Simulation summary

crystal; case; method; product-state bond length of the newly formed Hf–P bond [Å]; product-state bond length of the newly formed N–In bond [Å]
uncovered InP(110) surface; reaction Hf(NMe2)4 → Hf(NMe2)3* + NMe2* (dissociative adsorption), cell cross-section 1.47 nm² parallel to the surface; r2SCAN+rVV10; 2.56; 2.10